{"compound": "tetragonal YAgIn5", "space_group": "#123", "method": "HSE06", "electronic density of states near the Fermi level (within about 0.4 eV) [states/eV per atom]": 0.367}
{"compound": "tetragonal Sr2PdNi3As4", "space_group": "#115", "system": "neutral vacancy on the Ni sublattice (V_Ni) (4-fold site), 30 atoms per supercell", "method": "r2SCAN", "electronic density of states near the Fermi level (within about 0.4 eV) [states/eV per atom]": 0.540}
{"compound": "hexagonal scandium monosulfide (ScS)", "space_group": "#194", "system": "(11-20) surface, film 5.4 angstroms in thickness", "method": "HSE06", "electronic density of states near the Fermi level (within about 0.4 eV) [states/eV per atom]": 0.364}
{"compound": "tetragonal RuCoAl2", "space_group": "#123", "method": "HSE06", "electronic density of states near the Fermi level (within about 0.4 eV) [states/eV per atom]": 0.232}
{"compound": "hexagonal Mn3Sn", "system": "substitutional Li on the Sn site (Li_Sn), substituted fraction x = 1/6", "method": "HSE12s", "remark": "doubtful: the cell may not be fully relaxed", "electronic density of states near the Fermi level (within about 0.4 eV) [states/eV per atom]": 0.454, "spin polarisation near the Fermi level [%]": -54.07, "total magnetic moment per cell [μB]": 75.59, "maximum spin magnetic moment on a single atom [μB]": 4.316}
{"compound": "orthorhombic Cu2GeSe3", "space_group": "Imm2", "system": "Mo substituting for Cu, 25% Mo", "method": "PBEsol", "electronic density of states near the Fermi level (within about 0.4 eV) [states/eV per atom]": 0.343}
{"compound": "C15 TiCo2", "space_group": "Fd-3m", "system": "Ca substituting for Co, 1 in 16", "method": "HSE06", "electronic density of states near the Fermi level (within about 0.4 eV) [states/eV per atom]": 0.786}
{"compound": "MgY3Sc3Se8", "space_group": "R-3m", "system": "neutral Sc-on-Se antisite (5-fold site), 30-atom cell", "method": "PBEsol", "electronic density of states near the Fermi level (within about 0.4 eV) [states/eV per atom]": 0.461}
{"compound": "trigonal CoAgSb2", "space_group": "#164", "method": "r2SCAN", "electronic density of states near the Fermi level (within about 0.4 eV) [states/eV per atom]": 0.612}
{"compound": "rhombohedral BaMo6Te8", "space_group": "#148", "method": "LDA", "remark": "doubtful: the average over energy may be far from the value at the Fermi level itself, and can even change the other way", "electronic density of states near the Fermi level (within about 0.4 eV) [states/eV per atom]": 0.340}
{"compound": "Ti4GaN2", "space_group": "Cmcm", "method": "HSE06", "electronic density of states near the Fermi level (within about 0.4 eV) [states/eV per atom]": 0.333}
{"compound": "Pd2Si", "space_group": "P-62m", "system": "Re substituting for Si (site 2 of 2), 11.1% Re", "method": "rev-vdW-DF2", "electronic density of states near the Fermi level (within about 0.4 eV) [states/eV per atom]": 0.339}
{"compound": "Ir2ZnGa", "space_group": "P4/mmm", "system": "neutral Zn-on-Ga antisite, 32-atom cell", "method": "vdW-DF3-opt2", "electronic density of states near the Fermi level (within about 0.4 eV) [states/eV per atom]": 0.335}
{"compound": "tetragonal Cr6MnFe", "space_group": "#123", "system": "substitutional Pt on the Fe site (Pt_Fe), substituted fraction x = 1/4", "method": "r2SCAN", "remark": "doubtful: the cells may be in different spin or electronic states, so their differences needn't come from the stated change", "electronic density of states near the Fermi level (within about 0.4 eV) [states/eV per atom]": 0.540, "spin polarisation near the Fermi level [%]": 18.82, "total magnetic moment per cell [μB]": 8.347}
{"compound": "trigonal TiNbCSn", "space_group": "#164", "method": "PBEsol", "electronic density of states near the Fermi level (within about 0.4 eV) [states/eV per atom]": 0.506}
{"compound": "cubic Sc6Sn2N", "space_group": "#225", "method": "HSE06", "electronic density of states near the Fermi level (within about 0.4 eV) [states/eV per atom]": 0.808}
{"compound": "tetragonal ordered Sn0.5Ge0.5", "space_group": "#115", "system": "substitutional Sb on the Sn site (Sb_Sn) (site 1 of 2), substituted fraction x = 1/16", "method": "LDA", "electronic density of states near the Fermi level (within about 0.4 eV) [states/eV per atom]": 0.151}
{"compound": "Ba2MgAg3Sn4", "space_group": "C222", "method": "HSE12", "electronic density of states near the Fermi level (within about 0.4 eV) [states/eV per atom]": 0.339}
{"compound": "monoclinic GaAlNAs", "space_group": "#8", "method": "PBEsol", "electronic density of states near the Fermi level (within about 0.4 eV) [states/eV per atom]": 0.072}
{"compound": "tetragonal NbIr", "space_group": "#123", "system": "substitutional Hf on the Nb site (Hf_Nb), substituted fraction x = 1/16", "method": "HSE06", "electronic density of states near the Fermi level (within about 0.4 eV) [states/eV per atom]": 0.649}
{"compound": "orthorhombic W2TiMoSi4", "space_group": "#25", "method": "HSE06", "electronic density of states near the Fermi level (within about 0.4 eV) [states/eV per atom]": 0.352}
{"compound": "hexagonal WTiMo2Te8", "space_group": "#187", "system": "substitutional Sb on the Te site (Sb_Te) (site 1 of 4), substituted fraction x = 1/24", "method": "HISS", "electronic density of states near the Fermi level (within about 0.4 eV) [states/eV per atom]": 0.191}
{"compound": "tetragonal BaCa2LaNi", "space_group": "#123", "system": "neutral La antisite on the Ba site (La_Ba), 30 atoms per supercell", "method": "r2SCAN", "electronic density of states near the Fermi level (within about 0.4 eV) [states/eV per atom]": 0.920}
{"compound": "monoclinic FeNi3P2", "space_group": "#15", "method": "SG4", "electronic density of states near the Fermi level (within about 0.4 eV) [states/eV per atom]": 0.480}
{"compound": "Ta", "space_group": "P63/mmc", "system": "Zr substituting for Ta (16-fold site), 1 in 36", "method": "PBEsol", "electronic density of states near the Fermi level (within about 0.4 eV) [states/eV per atom]": 0.793}
{"compound": "Ba3ZrRu2O9", "space_group": "P63/mmc", "method": "BEEF-vdW", "electronic density of states near the Fermi level (within about 0.4 eV) [states/eV per atom]": 0.486}
{"compound": "orthorhombic SrIr2B2", "space_group": "#70", "system": "substitutional Al on the B site (Al_B), substituted fraction x = 1/12", "method": "r²SCAN+SOC", "electronic density of states near the Fermi level (within about 0.4 eV) [states/eV per atom]": 0.188}
{"compound": "pyrite iridium oxide", "system": "substitutional Br on the O site (Br_O), doped with 12.5% bromine", "method": "BEEF-vdW", "electronic density of states near the Fermi level (within about 0.4 eV) [states/eV per atom]": 0.648}
{"compound": "hexagonal SrCuSb", "space_group": "#194", "system": "substitutional Lu on the Sr site (Lu_Sr), doped with 12.5% lutetium", "method": "BLYP", "electronic density of states near the Fermi level (within about 0.4 eV) [states/eV per atom]": 0.339}
{"compound": "hexagonal Ti4InSnC2", "space_group": "#187", "system": "neutral vacancy on the Sn sublattice (V_Sn), 32 atoms per supercell", "method": "HSE06", "electronic density of states near the Fermi level (within about 0.4 eV) [states/eV per atom]": 0.362}
{"compound": "cubic CrMn2Ni", "space_group": "#225", "system": "substitutional Nb on the Cr site (Nb_Cr), substituted fraction x = 1/8", "method": "PBEsol", "remark": "doubtful", "electronic density of states near the Fermi level (within about 0.4 eV) [states/eV per atom]": 1.049, "spin polarisation near the Fermi level [%]": -38.24, "total magnetic moment per cell [μB]": 33.74, "maximum spin magnetic moment on a single atom [μB]": 2.462}
{"compound": "cubic CrRu2Be", "space_group": "#225", "method": "HSE06", "electronic density of states near the Fermi level (within about 0.4 eV) [states/eV per atom]": 0.249}